First-principles data

HSE06 on r2SCAN geometries predicts that an In atom (bonded to 5 O; to 6 O without the defect; 2.51 Å from the defect) at an O vacancy holding one H (charge +1; as H on metal; the missing O was bonded to 1 In and 3 Ga; nearest metals Ga at 2.0 Å, Ga at 2.3 Å, Ga at 2.4 Å, In at 2.5 Å and Ga at 3.7 Å) in glassy InGaZnO4 (remark: such values missed their lab check, which had only other elements; a learned potential made the glass) has an indium-115 quadrupolar coupling C_Q of 199 MHz.